First-principles data

Si2ICl (P3m1, trigonal) was studied in r²SCAN+rVV10, where its calculated Kane energy of the transition across the least direct gap equals 0.24 eV.